First-principles data

r²SCAN+rVV10 run on vacuum-separated HfO2 (010) slab containing 6 cation layers and constructed from the monoclinic structure (space group P21/c), biaxially strained by -1.5%, no adsorbates (remark: not checked against measurements) finished: bond length averaged over cation layer 1 as counted from each of the two surfaces = 2.065 angstrom, bond length averaged over cation layer 2 as counted from each of the two surfaces = 2.115 angstrom, bond length averaged over cation layer 3 as counted from each of the two surfaces = 2.109 angstrom
r²SCAN+rVV10 run on a free-standing (100) film of 12 cation layers cut from tetragonal (P42/nmc) Hf0.5Zr0.5O2, indexed on a 3.6 × 3.6 × 5.2 Å cell, Hf and Zr in alternate planes, bare (remark: not checked against measurements; it may have no barrier to the lower form; only metastable) finished: average bond distance in metal layer 1 counting from the face with the higher vacuum energy = 2.118 angstrom, average bond distance in metal layer 2 counting from the face with the higher vacuum energy = 2.135 angstrom, average bond distance in metal layer 3 counting from the face with the higher vacuum energy = 2.169 angstrom, average bond distance in metal layer 4 counting from the face with the higher vacuum energy = 2.151 angstrom, average bond distance in metal layer 5 counting from the face with the higher vacuum energy = 2.158 angstrom, average bond distance in metal layer 6 counting from the face with the higher vacuum energy = 2.146 angstrom
r²SCAN+rVV10 run on vacuum-separated ZrO2 (-111) slab containing 6 cation layers and constructed from the monoclinic structure (space group P21/c), 2-by-1 cell, both faces clean (remark: not checked against measurements) finished: bond length averaged over cation layer 1 as counted from each of the two surfaces = 2.123 angstrom, bond length averaged over cation layer 2 as counted from each of the two surfaces = 2.143 angstrom, bond length averaged over cation layer 3 as counted from each of the two surfaces = 2.143 angstrom